First-principles data

With optB88-vdW, we obtain for a neutral Ca-on-Rh antisite defect (Ca_Rh) in orthorhombic Ca2PdRhSn4 (space group Amm2) (32-atom cell, from the pure elements) (remark: doubtful: it includes the strain energy of another functional's geometry) a defect formation energy of 1.45 eV.

Calculations on a Sn-on-Mg substitution (Sn_Mg) in trigonal Au2Ga2MgSr (space group P-3m1) (1 in 9) with LDA yield a density of states within about 0.4 eV of the Fermi level of 0.393 states/eV per atom.

With r2SCAN, we obtain for tetragonal MgPb3S2SeTe (space group I4mm) a mean electron mass of 0.28 electron masses.

With HSE06, we obtain for Cd substituting for Co in Ta2Co (space group I4/mcm) (1 in 8) a density of states within about 0.4 eV of the Fermi level of 0.613 states/eV per atom.